Simulation summary

compound, case, theory, remark, areal density of contacts from the film's O to the electrode's Ru [per nm²], shortest length of contacts from the film's O to the electrode's Ru [Å], mean length of contacts from the film's O to the electrode's Ru [Å], areal density of contacts from the film's Sn to the electrode's Ru [per nm²], shortest length of contacts from the film's Sn to the electrode's Ru [Å], mean length of contacts from the film's Sn to the electrode's Ru [Å]
zero-bias MIM junction of FE Hf0.5Zr0.5O2(111) (Pca2_1) with Ru(0001) on both sides, "6 cation planes thick, ordered alloy, hcp Ru strained to fit the film, abrupt single-domain model, polarization counted from cubic fluorite, with Sn in place of all the outermost cations at its top interface, polarized away from the top interface, at the interface that the polarization points away from", r2SCAN+rVV10, not checked against measurements; the film became distorted at an interface; the film reconstructed here, 15.5, 2.00, 2.11, 11.0, 2.67, 3.03